transition-state theory on r2SCAN+rVV10 run on bare W(110), reaction MoO2(acac)2 → C10H13MoO6* + H* (by C-H scission; MoO2(acac)2 = bis(acetylacetonato)dioxomolybdenum) at a full inhibitor layer of acetylacetone (enol) (bound by Hacac → C5H7O2* + ½ H2; 2.7 per nm²), less one molecule per cell,, 1.48 nm² cell, gas at 10 Pa (remark: not checked against measurements; with estimated vibrations) finished: Arrhenius activation energy of the reaction from the adsorbed state (250 °C) = 0.44 eV, log10 of the prefactor of the reaction from the adsorbed state in s⁻¹ (250 °C) = 13.1, log10 of the rate constant of the reaction from the adsorbed state in s⁻¹ (250 °C) = 8.9, log10 of the reverse rate constant in s⁻¹ (250 °C) = 7.6, log10 of the reaction probability per collision (250 °C) = 0.0
transition-state theory on optB88-vdW//r2SCAN+rVV10 run on a-HfO2 with 6.7 OH groups per nm² after chemisorption of Ru(PhEt)(Et-chd) at a surface O-H site to form O-Ru(PhEt)(Et-chd·H)*, reaction Ru(PhEt)(Et-chd·H)* + H2 → RuH(PhEt)* + Et-chd·H2, 1.19 nm² cell, gas at 10 Pa (remark: not checked against measurements; a lower path may exist; one patch of a glass that a learned potential made; the precursor's own reaction is doubtful; the saddle may be that of another motion) finished: Arrhenius activation energy of the reaction from the adsorbed state (250 °C) = 1.03 eV, log10 of the rate constant of the reaction from the adsorbed state in s⁻¹ (250 °C) = 2.0, log10 of the reaction probability per collision (250 °C) = -10.5
transition-state theory on optB88-vdW//r2SCAN+rVV10 run on pristine (100) surface of TiN, reaction [C8H17O3P]H* + MoCl5 → [C8H17O3P]MoCl4* + HCl at a full inhibitor layer of octylphosphonic acid (bound by OctPO3H2 → PC8H18O3* + ½ H2; 5.0 per nm²), 1.78 nm² cell, gas at 10 Pa (remark: not checked against measurements; a higher saddle may lie on the way; the adsorbed precursor is ionized, so this holds only at about one per cell; with estimated vibrations) finished: Arrhenius activation energy of the reaction from the adsorbed state (400 °C) = 1.62 eV, log10 of the rate constant of the reaction from the adsorbed state in s⁻¹ (400 °C) = -1.4
transition-state theory on r2SCAN+rVV10 run on ruthenium (0001) with 100% of its fcc hollows filled by adsorbed H, reaction Hf(NMe2)4 → HfC8H24N4(H)* (in which its N bonds to the surface's H, with what it took from the surface in brackets; Hf(NMe2)4 = tetrakis(dimethylamido)hafnium), 1.01 nm² cell, gas at 10 Pa (remark: this method missed its lab check on sticking probabilities; another reaction may be faster) finished: Arrhenius activation energy of the reaction from the adsorbed state (250 °C) = 0.64 eV, log10 of the prefactor of the reaction from the adsorbed state in s⁻¹ (250 °C) = 13.9, log10 of the rate constant of the reaction from the adsorbed state in s⁻¹ (250 °C) = 7.7, log10 of the reverse rate constant in s⁻¹ (250 °C) = 6.1, log10 of the forward rate per site in s⁻¹, ignoring the reverse reaction (250 °C) = 1.9